DFT results

[DFT-r2SCAN] Ag2CuInS4 in Ama2: density of states N(E) averaged over approximately EF ± 0.4 eV = 0.639 states/eV per atom, ΔE vs. I-4 order = 14.35 meV/atom